First-principles data

We ran r2SCAN+rVV10 on the (10-14) surface of Th2CSb (space group R-3m) and found that its E_surf is 0.9 J/m2.
When NaAcMg4Zn12N12 (space group P1, No. 1) is calculated with r2SCANh, the calculated electronic band gap is 0.9 eV.
We ran HISS on Lu2Zn4HfO4S5 (space group I-4m2, No. 119) and found that its calculated HISS band gap is 4.27 eV and its calculated excess of the smallest direct bandgap over the fundamental bandgap at the HISS level is 0.05 eV.
When the (001) surface plane of Fe2Ga (space group P4/mmm, No. 123) is calculated with r²SCAN, the E_surf is 1.8 J/m2.
We ran GW (G0W0@r2SCAN) on BaBe3O4 (space group P-62c, No. 190) and found that its calculated electronic band gap is 6.7 eV.
We ran r2SCAN+U on K3MoO5 (space group P6_3mc, No. 186) and found that its V/N is 20 Å3/atom.
When the (010) surface plane of RuB2-type OsB2 is calculated with r2SCAN+rVV10, the E_surf is 2.9 J/m2.
We ran r²SCAN on ordered W0.5Mo0.5Si2 (space group P4/mmm, No. 123) and found that its heat of formation is -0.4 eV per atom.
When Mn6Co5Ga (space group Cmmm, No. 65) is calculated with r²SCAN, the ρ is 7.82 g/cm^3, the ΔE vs. competing phases is 26 meV/atom, the cohesive energy is 4.01 eV per atom and the density of states at the Fermi level is 0.39 per eV per atom.
We ran r²SCAN on the (110) surface plane of L10 PdAu and found that its E_surf is 1.5 J/m2.
When Ce2MgZr5N10 (space group Cm, No. 8) is calculated with r²SCAN, the bulk modulus B_0 is 200 GPa.
We ran r²SCAN on K24Ir8O33 (space group Cmm2, No. 35) and found that its weight fraction released as O2 in the first step is 0.5 %.
We ran r²SCAN on SrRh6As4 (space group P-6m2, No. 187) and found that its bulk modulus B_0 is 179 GPa.
We ran r²SCAN on the (010) surface plane of ScTiN (space group Cmmm, No. 65) and found that its electron work function is 3.5 eV.
When LaTeBr (space group Pnma, No. 62) is calculated with r2SCAN+rVV10, the V/N is 36 Å3/atom.
We ran r²SCAN on a dilute Ru dopant in CrB-type VB and found that its solution energy of Ru on the V site is 0.19 eV, its solution energy of Ru on the V site at saturation is 0.28 eV, its volume change per Ru atom substituting for V is 1.1 Å^3 and its binding energy E_bind of the Ru–vacancy pair (Ru on the V sublattice) is 0.83 eV.